Simulation summary

hydroxyl-covered anatase TiO2(001) with a terminal OH density of 4.7 × 10¹⁴ cm⁻², surface Ti atom (bonded to 5 O, and to F of the adsorbate; 1.6 Å below the adsorbate-free surface's top heavy atom) beside reacted HF (split into F (on Ti) and H (on O)), adsorbed at a surface density of 0.78 × 10¹⁴ per cm² by HSE06 ΔSCF on r2SCAN+rVV10 geometries (remark: its lab check passed, but had no case like this; the real surface's full reconstruction is left out; its calibration, in a metal, may not carry over; other products may be lower; less sure for a transition metal in a compound) → Ti 2p3/2 binding energy (referenced to the vacuum level of the adsorbate-free surface, calibrated to one measured line) 464.10 eV
clean TiN(100), surface Ti atom (bonded to 5 N, and to Zn of the adsorbate; level with the adsorbate-free surface's top heavy atom; one of 2 alike) beside the adsorbed product of the step ZnEt2 → ZnEt* + Et*, adsorbed at a surface density of 0.86 × 10¹⁴ per cm² by r2SCAN ΔSCF on r2SCAN+rVV10 geometries (remark: its lab check passed, but had no case like this; its calibration, in a metal, may not carry over; the product may have lower forms) → BE(Ti 2p3/2) relative to the Fermi edge with single-line experimental calibration 454.75 eV
clean (001)-oriented C54 TiSi2 surface, surface Ti atom (bonded to 8 Si, and to O and C of the adsorbate; level with the adsorbate-free surface's top heavy atom) beside reacted W(CO)6 (split into C6O5W (on Si and Ti) and O (on Si and Ti)), adsorbed at a surface density of 0.64 × 10¹⁴ per cm² by PBEsol ΔSCF on r2SCAN+rVV10 geometries (remark: its lab check passed, but had no case like this; the thin slab distorts; the surface is metastable, as it has a lower form; its calibration, in a metal, may not carry over; other products may be lower) → BE(Ti 2p3/2) relative to the Fermi edge with single-line experimental calibration 454.01 eV